HSE06 gives a N–Li defect pair (N_O–Li_Zn) in indium gallium zinc oxide (No. 10) (Ga and Zn ordered in rows, charge -1, spin 1/2, on the O site with 2 Ga and 2 Zn at a mean 2.03 Å, about Cs symmetry, nucleus: In with 6 O at 2.15 to 2.22 Å, 3.14 Å from the atom with the most spin) (remark: the isotropic part lacks core polarization) a smallest-magnitude principal component of the indium-115 hyperfine interaction of -34.5 MHz, a ¹¹⁵In A-tensor principal component (middle in magnitude) of -35.0 MHz and a principal ¹¹⁵In hyperfine coupling constant of largest magnitude of -35.6 MHz.

HSE06 gives Mg on In's site next to a vacancy of O in bixbyite In2O3 (Ia-3) (charge +2, spin 1/2, on the In site with 6 O at a mean 2.19 Å, about C1 symmetry, nucleus: In with 6 O at 2.17 to 2.19 Å, 3.68 Å from the atom with the most spin) (remark: the isotropic part lacks core polarization) a smallest-magnitude principal component of the indium-115 hyperfine interaction of -46.7 MHz, a ¹¹⁵In A-tensor principal component (middle in magnitude) of -47.0 MHz and a principal ¹¹⁵In hyperfine coupling constant of largest magnitude of -49.7 MHz.